r2SCAN+rVV10 predicts that Rh(001) on BiOCl(001) (matlockite structure) (remark: this method failed a lab check: a work of adhesion's change between two substrates) has a work of separation of 0.82 J/m², a work of adhesion (at most twice the metal's surface energy) of 0.82 J/m² and a contact angle of 137 degrees.
r2SCAN+rVV10 predicts that monoclinic Ba2Bi2O5(100)/trigonal CaZn2As2(10-11) has a work of separation of 0.66 J/m², a shortest distance across of 2.20 Å and an interface dipole of -0.59 eV.
r2SCAN+rVV10 gives orthorhombic Si2CN4(100)/orthorhombic GeSe(100) a work of separation of 0.66 J/m², a shortest distance across of 1.95 Å and an interface dipole of 0.96 eV.
r2SCAN+rVV10 predicts that the Al3Sc(111)/BaO-terminated BaZrO3(001) (cubic perovskite structure) interface (remark: this method failed its lab check) has a work of separation of 0.84 J/m², a work of adhesion (at most twice the metal's surface energy) of 0.84 J/m² and a contact angle of 116 degrees.
r2SCAN+rVV10 predicts that monoclinic AlWO4(20-1)/hexagonal WS2(0001) has a work of separation of 0.32 J/m², a shortest distance across of 2.89 Å and an interface dipole of 0.67 eV.
r2SCAN+rVV10 gives the Ta(110)/Ti2N(111) (anti-rutile structure) interface a work of separation of 4.06 J/m², a work of adhesion (at most twice the metal's surface energy) of 4.06 J/m², a contact angle of 65 degrees and a spacing of 1.16 Å.
r2SCAN+rVV10 predicts that Ag(111) on TiAl-ended Ti3AlC(001) (antiperovskite structure) has a work of separation of 2.43 J/m², a work of adhesion (at most twice the metal's surface energy) of 2.43 J/m², a contact angle of 16 degrees and a spacing of 2.30 Å.
r2SCAN+rVV10 predicts that the CoAl(110)/Pt2Si(112) (ThH2 structure) interface (remark: this method failed its lab check) has a work of separation of 3.71 J/m², a work of adhesion (at most twice the metal's surface energy) of 3.71 J/m² and a contact angle of 67 degrees.
r2SCAN+rVV10 predicts that tetragonal InGaP2(100) [zincblende (110)]/hexagonal AgCoO2(10-10) has a work of separation of 1.10 J/m², a shortest distance across of 1.93 Å and an interface dipole of 0.06 eV.
r2SCAN+rVV10 gives bcc W(110)/tetragonal CuAl2(110) a work of separation of 4.31 J/m², a shortest distance across of 2.61 Å and a contact potential of 0.32 eV.
r2SCAN+rVV10 gives the Cd(0001)/Sc2Si2O7(111) (thortveitite structure) interface (remark: this method failed a lab check: a work of adhesion's change between two substrates) a work of separation of 0.49 J/m², a work of adhesion (at most twice the metal's surface energy) of 0.49 J/m² and a contact angle of 86 degrees.
r2SCAN+rVV10 gives P4/nmm SnO(001) on I-42m Cu2CdSnS4(001) a work of separation of 0.55 J/m², a shortest distance across of 2.76 Å and an interface dipole of -0.44 eV.
r2SCAN+rVV10 predicts that fcc Pd(100)/cubic ZnSe2(100) (remark: this method failed a lab check: work of separation) has a work of separation of 2.33 J/m².
r2SCAN+rVV10 gives tetragonal Ca2ZnN2(110)/orthorhombic Rb2S3(110) a work of separation of 0.36 J/m², a shortest distance across of 2.65 Å and an interface dipole of 0.86 eV.
r2SCAN+rVV10 predicts that Pnma MgB4(101) on Cmce Ba5Sb4(001) has a work of separation of 1.26 J/m², a shortest distance across of 2.38 Å and an interface dipole of 0.91 eV.
r2SCAN+rVV10 gives orthorhombic TiGe2(111)/Ruddlesden-Popper Ba2ZrS4(001) (remark: this method failed a lab check: work of separation) a work of separation of 0.63 J/m².
r2SCAN+rVV10 predicts that P21/m HfS3(001) on F-43m BeTe(110) has a work of separation of 0.23 J/m², a shortest distance across of 3.56 Å and an interface dipole of 0.03 eV.
r2SCAN+rVV10 gives cubic LaNi2(111)/tetragonal CoPt(101) a work of separation of 3.23 J/m², a shortest distance across of 2.52 Å and a contact potential of -1.83 eV.
r2SCAN+rVV10 gives the Cd(0001)/RhSi(001) (FeSi structure) interface a work of separation of 1.58 J/m², a work of adhesion (at most twice the metal's surface energy) of 0.92 J/m², a contact angle of 0 degrees and a spacing of 2.29 Å.
r2SCAN+rVV10 predicts that the W(110)/LaScO3(100) (orthorhombic perovskite structure) interface (remark: this method failed a lab check: a work of adhesion's change between two substrates) has a work of separation of 2.05 J/m², a work of adhesion (at most twice the metal's surface energy) of 2.05 J/m² and a contact angle of 118 degrees.
r2SCAN+rVV10 predicts that hexagonal WN(0001)/hexagonal Sr(0001) has a work of separation of 4.04 J/m², a shortest distance across of 2.28 Å and a contact potential of 4.30 eV.
r2SCAN+rVV10 gives cubic GaP(110)/cubic Rb2S(110) a work of separation of 0.73 J/m², a shortest distance across of 2.31 Å and an interface dipole of 3.08 eV.
r2SCAN+rVV10 gives monoclinic Ga2O3(100)/spinel ZnRh2O4(100) a work of separation of 1.38 J/m², a shortest distance across of 1.95 Å and an interface dipole of 0.21 eV.
r2SCAN+rVV10 gives rock-salt CdO(100)/tetragonal BaHI(001) a work of separation of 0.34 J/m², a shortest distance across of 3.16 Å and an interface dipole of 0.31 eV.
r2SCAN+rVV10 gives trigonal MgCl2(0001)/cubic AlAs(110) a work of separation of 0.15 J/m², a shortest distance across of 3.53 Å and an interface dipole of -0.04 eV.
r2SCAN+rVV10 predicts that P63/mmc LiO(0001) on P-3m1 SrMg2N2(0001) has a work of separation of 1.82 J/m², a shortest distance across of 1.60 Å and an interface dipole of -1.14 eV.
r2SCAN+rVV10 gives tetragonal Si3Ge(210) [diamond structure (310)]/orthorhombic GeS(100) a work of separation of 0.71 J/m², a shortest distance across of 2.18 Å and an interface dipole of 0.45 eV.
r2SCAN+rVV10 gives R-3m RbTbS2(10-14) on P21/c As2Se3(010) a work of separation of 0.38 J/m², a shortest distance across of 3.20 Å and an interface dipole of -0.55 eV.
r2SCAN+rVV10 predicts that cubic BP(111)B/GaSe(0001) (P6_3/mmc) has a work of separation of 0.39 J/m², a shortest distance across of 3.47 Å and an interface dipole of 0.71 eV.
r2SCAN+rVV10 predicts that tetragonal Ni3P(100)/tetragonal SrTiN2(001) (remark: this method failed a lab check: work of separation) has a work of separation of 1.91 J/m².
r2SCAN+rVV10 gives P4/nmm SnO(001) on Fm-3m HgF2(100) a work of separation of 2.05 J/m², a shortest distance across of 2.11 Å and an interface dipole of -2.56 eV.
r2SCAN+rVV10 gives Fm-3m Al(110) on P21/c SrBiO3(010) (remark: this method failed a lab check: work of separation) a work of separation of 3.23 J/m².